Calculated properties

Rb2InRhO4 (P-3m1, No. 164) was studied in r2SCAN shifted to the HSE06 gap, where its optical absorption edge at 1 μm⁻¹ (direct transitions only) equals 3.20 eV, its theoretical E_onset − E_g equals 0.09 eV, its optical absorption edge at 10 μm⁻¹ (direct transitions only) equals 3.25 eV, its linear absorption coefficient (direct transitions, 589 nm) equals 0.00 per μm and its photovoltaic efficiency limit of a 0.5 μm film from direct optical transitions equals 2.8 %.

Within r2SCAN+U+rVV10 shifted to the HSE06 gap, LiTlFe2Br8 (C2/m, No. 12) is found to have an optical absorption edge at 1 μm⁻¹ (direct transitions only) of 2.82 eV, a theoretical E_onset − E_g of 0.10 eV, an optical absorption edge at 10 μm⁻¹ (direct transitions only) of 2.93 eV, a linear absorption coefficient (direct transitions, 589 nm) of 0.00 per μm and a photovoltaic efficiency limit of a 0.5 μm film from direct optical transitions of 6.7 %.

Within r2SCAN shifted to the HSE06 gap, Rb3GdF6 (C2/m) is found to have an optical absorption edge at 1 μm⁻¹ (direct transitions only) of 8.28 eV, a theoretical E_onset − E_g of 0.44 eV, an optical absorption edge at 10 μm⁻¹ (direct transitions only) of 9.15 eV, a linear absorption coefficient (direct transitions, 589 nm) of 0.00 per μm and a photovoltaic efficiency limit of a 0.5 μm film from direct optical transitions of 0.0 %.

C22H16Cd3N30S6 (P-1) was studied in r2SCAN+rVV10 shifted to the HSE06 gap, where its optical absorption edge at 1 μm⁻¹ (direct transitions only) equals 4.73 eV, its theoretical E_onset − E_g equals 0.17 eV, its optical absorption edge at 10 μm⁻¹ (direct transitions only) equals 4.99 eV, its linear absorption coefficient (direct transitions, 589 nm) equals 0.00 per μm and its photovoltaic efficiency limit of a 0.5 μm film from direct optical transitions equals 0.0 %.

RbNbMoO6 (P3) was studied in r2SCAN shifted to the HSE06 gap, where its optical absorption edge at 1 μm⁻¹ (direct transitions only) equals 4.71 eV, its theoretical E_onset − E_g equals 0.08 eV, its optical absorption edge at 10 μm⁻¹ (direct transitions only) equals 4.77 eV, its linear absorption coefficient (direct transitions, 589 nm) equals 0.00 per μm and its photovoltaic efficiency limit of a 0.5 μm film from direct optical transitions equals 0.0 %.

Within r2SCAN shifted to the HSE06 gap, AmPO4 (P21/c, No. 14) is found to have an optical absorption edge at 1 μm⁻¹ (direct transitions only) of 3.39 eV, a theoretical E_onset − E_g of 0.06 eV, an optical absorption edge at 10 μm⁻¹ (direct transitions only) of 3.46 eV, a linear absorption coefficient (direct transitions, 589 nm) of 0.00 per μm and a photovoltaic efficiency limit of a 0.5 μm film from direct optical transitions of 1.6 %.

Within r2SCAN+U shifted to the HSE06 gap, FeMoF5 (C2/c, No. 15) is found to have an optical absorption edge at 1 μm⁻¹ (direct transitions only) of 4.14 eV, a theoretical E_onset − E_g of 0.45 eV, an optical absorption edge at 10 μm⁻¹ (direct transitions only) of 5.20 eV, a linear absorption coefficient (direct transitions, 589 nm) of 0.00 per μm and a photovoltaic efficiency limit of a 0.5 μm film from direct optical transitions of 0.0 %.

Within r2SCAN+U shifted to the HSE06 gap, RbK2Mn2F7 (I4/mmm, No. 139) is found to have an optical absorption edge at 1 μm⁻¹ (direct transitions only) of 6.69 eV, a theoretical E_onset − E_g of 1.55 eV, an optical absorption edge at 10 μm⁻¹ (direct transitions only) of 7.72 eV, a linear absorption coefficient (direct transitions, 589 nm) of 0.00 per μm and a photovoltaic efficiency limit of a 0.5 μm film from direct optical transitions of 0.0 %.

Within r2SCAN shifted to the HSE06 gap, Cs2PtH4 (P42/mnm, No. 136) is found to have an optical absorption edge at 1 μm⁻¹ (direct transitions only) of 4.44 eV, a theoretical E_onset − E_g of 0.05 eV, an optical absorption edge at 10 μm⁻¹ (direct transitions only) of 4.52 eV, a linear absorption coefficient (direct transitions, 589 nm) of 0.00 per μm and a photovoltaic efficiency limit of a 0.5 μm film from direct optical transitions of 0.0 %.

K3Sm2TbSe6 (C2/m) was studied in r2SCAN+rVV10 shifted to the HSE06 gap (remark: 4f levels left out), where its optical absorption edge at 1 μm⁻¹ (direct transitions only) equals 3.36 eV, its theoretical E_onset − E_g equals 0.71 eV, its optical absorption edge at 10 μm⁻¹ (direct transitions only) equals 3.48 eV, its linear absorption coefficient (direct transitions, 589 nm) equals 0.00 per μm and its photovoltaic efficiency limit of a 0.5 μm film from direct optical transitions equals 1.5 %.

Within r2SCAN shifted to the HSE06 gap, NaZn3(H2AsO4)(AsO4)2 (C2/c) is found to have an optical absorption edge at 1 μm⁻¹ (direct transitions only) of 5.18 eV, a theoretical E_onset − E_g of 0.56 eV, an optical absorption edge at 10 μm⁻¹ (direct transitions only) of 6.10 eV, a linear absorption coefficient (direct transitions, 589 nm) of 0.00 per μm and a photovoltaic efficiency limit of a 0.5 μm film from direct optical transitions of 0.0 %.

PbGe(BO3)2 (R-3, No. 148) was studied in r2SCAN shifted to the HSE06 gap with spin–orbit coupling, where its optical absorption edge at 1 μm⁻¹ (direct transitions only) equals 5.47 eV, its theoretical E_onset − E_g equals 0.22 eV, its optical absorption edge at 10 μm⁻¹ (direct transitions only) equals 5.47 eV, its linear absorption coefficient (direct transitions, 589 nm) equals 0.00 per μm and its photovoltaic efficiency limit of a 0.5 μm film from direct optical transitions equals 0.0 %.

Within r2SCAN+rVV10 shifted to the HSE06 gap, CsNaAgCl3 (P21/m, No. 11) is found to have an optical absorption edge at 1 μm⁻¹ (direct transitions only) of 4.24 eV, a theoretical E_onset − E_g of 0.08 eV, an optical absorption edge at 10 μm⁻¹ (direct transitions only) of 6.36 eV, a linear absorption coefficient (direct transitions, 589 nm) of 0.00 per μm and a photovoltaic efficiency limit of a 0.5 μm film from direct optical transitions of 0.0 %.

CsRbAl2F8 (R-3, No. 148) was studied in r2SCAN shifted to the HSE06 gap, where its optical absorption edge at 1 μm⁻¹ (direct transitions only) equals 9.49 eV, its theoretical E_onset − E_g equals 0.52 eV, its optical absorption edge at 10 μm⁻¹ (direct transitions only) equals 9.99 eV, its linear absorption coefficient (direct transitions, 589 nm) equals 0.00 per μm and its photovoltaic efficiency limit of a 0.5 μm film from direct optical transitions equals 0.0 %.

Within r2SCAN shifted to the HSE06 gap, LaCuF5 (C2/c) is found to have an optical absorption edge at 1 μm⁻¹ (direct transitions only) of 4.87 eV, a theoretical E_onset − E_g of 0.03 eV, an optical absorption edge at 10 μm⁻¹ (direct transitions only) of 5.63 eV, a linear absorption coefficient (direct transitions, 589 nm) of 0.00 per μm and a photovoltaic efficiency limit of a 0.5 μm film from direct optical transitions of 0.0 %.

Within r2SCAN shifted to the HSE06 gap, Rb2LiAl3H12 (R-3m, No. 166) is found to have an optical absorption edge at 1 μm⁻¹ (direct transitions only) of 4.98 eV, a theoretical E_onset − E_g of 0.79 eV, an optical absorption edge at 10 μm⁻¹ (direct transitions only) of 5.19 eV, a linear absorption coefficient (direct transitions, 589 nm) of 0.00 per μm and a photovoltaic efficiency limit of a 0.5 μm film from direct optical transitions of 0.0 %.

SrCr3(P2O7)2 (P21/c, No. 14) was studied in r2SCAN+U shifted to the HSE06 gap, where its optical absorption edge at 1 μm⁻¹ (direct transitions only) equals 3.93 eV, its theoretical E_onset − E_g equals 0.08 eV, its optical absorption edge at 10 μm⁻¹ (direct transitions only) equals 7.34 eV, its linear absorption coefficient (direct transitions, 589 nm) equals 0.00 per μm and its photovoltaic efficiency limit of a 0.5 μm film from direct optical transitions equals 0.1 %.

Within r2SCAN+U shifted to the HSE06 gap, Na4Fe2O5 (P21/c) is found to have an optical absorption edge at 1 μm⁻¹ (direct transitions only) of 4.11 eV, a theoretical E_onset − E_g of 0.40 eV, an optical absorption edge at 10 μm⁻¹ (direct transitions only) of 4.41 eV, a linear absorption coefficient (direct transitions, 589 nm) of 0.00 per μm and a photovoltaic efficiency limit of a 0.5 μm film from direct optical transitions of 0.0 %.

Within r2SCAN shifted to the HSE06 gap, Sr2AlO3F (P4/nmm, No. 129) is found to have an optical absorption edge at 1 μm⁻¹ (direct transitions only) of 5.99 eV, a theoretical E_onset − E_g of 0.92 eV, an optical absorption edge at 10 μm⁻¹ (direct transitions only) of 6.95 eV, a linear absorption coefficient (direct transitions, 589 nm) of 0.00 per μm and a photovoltaic efficiency limit of a 0.5 μm film from direct optical transitions of 0.0 %.

Within r2SCAN shifted to the HSE06 gap, Na2S (Pnma) is found to have an optical absorption edge at 1 μm⁻¹ (direct transitions only) of 3.31 eV, a theoretical E_onset − E_g of 0.08 eV, an optical absorption edge at 10 μm⁻¹ (direct transitions only) of 4.17 eV, a linear absorption coefficient (direct transitions, 589 nm) of 0.00 per μm and a photovoltaic efficiency limit of a 0.5 μm film from direct optical transitions of 2.2 %.

NaInGa2Br8 (P-3, No. 147) was studied in r2SCAN+rVV10 shifted to the HSE06 gap, where its optical absorption edge at 1 μm⁻¹ (direct transitions only) equals 5.04 eV, its theoretical E_onset − E_g equals 0.22 eV, its optical absorption edge at 10 μm⁻¹ (direct transitions only) equals 5.22 eV, its linear absorption coefficient (direct transitions, 589 nm) equals 0.00 per μm and its photovoltaic efficiency limit of a 0.5 μm film from direct optical transitions equals 0.0 %.

Within r2SCAN+U shifted to the HSE06 gap, Ca3Co2Te2O12 (P1, No. 1) is found to have an optical absorption edge at 1 μm⁻¹ (direct transitions only) of 3.02 eV, a theoretical E_onset − E_g of 0.11 eV, an optical absorption edge at 10 μm⁻¹ (direct transitions only) of 3.11 eV, a linear absorption coefficient (direct transitions, 589 nm) of 0.00 per μm and a photovoltaic efficiency limit of a 0.5 μm film from direct optical transitions of 4.1 %.

monoclinic Rb2KScF6 was studied in r2SCAN shifted to the HSE06 gap, where its optical absorption edge at 1 μm⁻¹ (direct transitions only) equals 9.09 eV, its theoretical E_onset − E_g equals 0.19 eV, its optical absorption edge at 10 μm⁻¹ (direct transitions only) equals 9.44 eV, its linear absorption coefficient (direct transitions, 589 nm) equals 0.00 per μm and its photovoltaic efficiency limit of a 0.5 μm film from direct optical transitions equals 0.0 %.

Li2BeSiO4 (Pc, No. 7) was studied in r2SCAN shifted to the HSE06 gap, where its optical absorption edge at 1 μm⁻¹ (direct transitions only) equals 8.59 eV, its theoretical E_onset − E_g equals 0.55 eV, its optical absorption edge at 10 μm⁻¹ (direct transitions only) equals 8.96 eV, its linear absorption coefficient (direct transitions, 589 nm) equals 0.00 per μm and its photovoltaic efficiency limit of a 0.5 μm film from direct optical transitions equals 0.0 %.

Rb2NaTl3Cl6 (C2/m, No. 12) was studied in r2SCAN+rVV10 shifted to the HSE06 gap, where its optical absorption edge at 1 μm⁻¹ (direct transitions only) equals 4.63 eV, its theoretical E_onset − E_g equals 0.15 eV, its optical absorption edge at 10 μm⁻¹ (direct transitions only) equals 5.12 eV, its linear absorption coefficient (direct transitions, 589 nm) equals 0.00 per μm and its photovoltaic efficiency limit of a 0.5 μm film from direct optical transitions equals 0.0 %.

Within r2SCAN shifted to the HSE06 gap, BaSr5O6 (C2/m, No. 12) is found to have an optical absorption edge at 1 μm⁻¹ (direct transitions only) of 4.52 eV, a theoretical E_onset − E_g of 0.08 eV, an optical absorption edge at 10 μm⁻¹ (direct transitions only) of 5.09 eV, a linear absorption coefficient (direct transitions, 589 nm) of 0.00 per μm and a photovoltaic efficiency limit of a 0.5 μm film from direct optical transitions of 0.0 %.

Na2In2GeS6 (Cc, No. 9) was studied in r2SCAN+rVV10 shifted to the HSE06 gap, where its optical absorption edge at 1 μm⁻¹ (direct transitions only) equals 3.56 eV, its theoretical E_onset − E_g equals 0.17 eV, its optical absorption edge at 10 μm⁻¹ (direct transitions only) equals 4.19 eV, its linear absorption coefficient (direct transitions, 589 nm) equals 0.00 per μm and its photovoltaic efficiency limit of a 0.5 μm film from direct optical transitions equals 1.0 %.

Within r2SCAN shifted to the HSE06 gap, RaGa(BO3)F2 (P63/m, No. 176) is found to have an optical absorption edge at 1 μm⁻¹ (direct transitions only) of 7.40 eV, a theoretical E_onset − E_g of 0.54 eV, an optical absorption edge at 10 μm⁻¹ (direct transitions only) of 8.23 eV, a linear absorption coefficient (direct transitions, 589 nm) of 0.00 per μm and a photovoltaic efficiency limit of a 0.5 μm film from direct optical transitions of 0.0 %.

BaNb2O6 (C2221, No. 20) was studied in r2SCAN shifted to the HSE06 gap, where its optical absorption edge at 1 μm⁻¹ (direct transitions only) equals 4.54 eV, its theoretical E_onset − E_g equals 0.10 eV, its optical absorption edge at 10 μm⁻¹ (direct transitions only) equals 4.94 eV, its linear absorption coefficient (direct transitions, 589 nm) equals 0.00 per μm and its photovoltaic efficiency limit of a 0.5 μm film from direct optical transitions equals 0.0 %.

Cs2RuF8 (C2/m, No. 12) was studied in r2SCAN shifted to the HSE06 gap, where its optical absorption edge at 1 μm⁻¹ (direct transitions only) equals 3.42 eV, its theoretical E_onset − E_g equals 0.00 eV, its optical absorption edge at 10 μm⁻¹ (direct transitions only) equals 4.63 eV, its linear absorption coefficient (direct transitions, 589 nm) equals 0.00 per μm and its photovoltaic efficiency limit of a 0.5 μm film from direct optical transitions equals 0.7 %.

Within r2SCAN+rVV10 shifted to the HSE06 gap, CsTlIBr (R3m, No. 160) is found to have an optical absorption edge at 1 μm⁻¹ (direct transitions only) of 4.11 eV, a theoretical E_onset − E_g of 0.25 eV, an optical absorption edge at 10 μm⁻¹ (direct transitions only) of 4.66 eV, a linear absorption coefficient (direct transitions, 589 nm) of 0.00 per μm and a photovoltaic efficiency limit of a 0.5 μm film from direct optical transitions of 0.1 %.

Within r2SCAN+rVV10 shifted to the HSE06 gap, SrB2Cl8 (C2/c, No. 15) is found to have an optical absorption edge at 1 μm⁻¹ (direct transitions only) of 7.07 eV, a theoretical E_onset − E_g of 0.07 eV, an optical absorption edge at 10 μm⁻¹ (direct transitions only) of 7.59 eV, a linear absorption coefficient (direct transitions, 589 nm) of 0.00 per μm and a photovoltaic efficiency limit of a 0.5 μm film from direct optical transitions of 0.0 %.